Q: What does DFT (r2SCAN) give for BaEuH2Br2 (P4mm)?
A: The n(Ba 5p) per atom summed over filled states is 5.9, the centroid of the occupied Ba 5p PDOS (E_VBM = 0) is -14.17 eV, the n(Eu 5d) per atom summed over filled states is 1.2, the n(Eu 4f) per atom summed over filled states is 7.0, the centroid of the occupied Eu 4f PDOS (E_VBM = 0) is -0.05 eV and the n(H 1s) per atom summed over filled states is 1.4.

Q: What does r2SCAN+rVV10 give for Y2As (Pnma, #62)?
A: The n(Y 4d) per atom summed over filled states is 2.1, the Y 4d-band center vs. E_F (occupied states) is -1.71 eV, the n(As 4s) per atom summed over filled states is 1.5, the As 4s-band center vs. E_F (occupied states) is -11.14 eV, the n(As 4p) per atom summed over filled states is 3.9 and the As 4p-band center vs. E_F (occupied states) is -3.22 eV.